First-principles data

When Sc3HfAg4 (P4/mmm) is calculated with vdW-DF, the ΔH_f is -0.18 eV/atom.
We ran rev-vdW-DF2 on In2B4N5P (P3m1) and found that its ΔH_f is -0.20 eV/atom.
We ran PBEsol on LaZnPS (R-3m) and found that its ΔH_f is -1.18 eV/atom.
When TaCoNi2 (Pmmn) is calculated with PBEsol, the ΔH_f is -0.34 eV/atom.
We ran vdW-DF2 on HfW2S8 (P-3m1) and found that its ΔH_f is -0.82 eV/atom.
When RuW3Ni2Ag2Al8 (Fmmm) is calculated with optB86b-vdW (remark: doubtful: it includes the strain energy of another functional's geometry), the ΔH_f is -0.16 eV/atom.
We ran HSE06 on ordered Ba0.5Sr0.5In (R3m) and found that its ΔH_f is -0.39 eV/atom.
We ran r2SCAN+rVV10 on TaMo2PtSe8 (P2/m) and found that its ΔH_f is -0.49 eV/atom.
When ScGe2BiS5 (R3m) is calculated with rev-vdW-DF2, the ΔH_f is -0.81 eV/atom.
We ran PET-OMat-S (machine-learned potential) on Ti5Cu3Ga2 (P3m1) and found that its ΔH_f is -0.03 eV/atom.
When Ag3Ge (Pmmn) is calculated with PET-MAD-S 1.6 (machine-learned potential), the ΔH_f is 0.14 eV/atom.
When Bi4O3Te3 (R3m) is calculated with rev-vdW-DF2, the ΔH_f is -0.59 eV/atom.
We ran r2SCAN on VPd5Te (P4/mmm) and found that its ΔH_f is -0.28 eV/atom.
When Zn8S3Se4Te (P4/mmm) is calculated with PBEsol, the ΔH_f is -0.40 eV/atom.
We ran MACE-MPA-0 (machine-learned potential) on Na2ScRuO6 (Fm-3m) and found that its ΔH_f is -1.86 eV/atom.
We ran PET-MAD-S 1.6 (machine-learned potential) on Mg3Zn3S2Se4 (P3m1) and found that its ΔH_f is -1.23 eV/atom.
When CdSn2Se2Te (I4/mmm) is calculated with OFR2, the ΔH_f is -0.39 eV/atom.
We ran rSCAN on GaAl5P4N2 (Cm) (remark: doubtful: it includes the strain energy of another functional's geometry) and found that its ΔH_f is -0.75 eV/atom.
When rhombohedral double perovskite Ba2BiTaO6 is calculated with LDA, the ΔH_f is -2.87 eV/atom.
When Ga3NP2 (P3m1) is calculated with r2SCAN, the ΔH_f is -0.33 eV/atom.
When CuCo2Al3 (I4/mmm) is calculated with PET-OMat-S (machine-learned potential), the ΔH_f is -0.46 eV/atom.
We ran LDA on Pt3PdNi4 (P4mm) and found that its ΔH_f is -0.03 eV/atom.
When BaAsF (Cmcm) is calculated with PBEsol+D3(BJ) (remark: doubtful: it includes the strain energy of another functional's geometry), the ΔH_f is -2.36 eV/atom.
We ran PBEsol on Ag2CdSiS4 (Pmn21) and found that its ΔH_f is -0.47 eV/atom.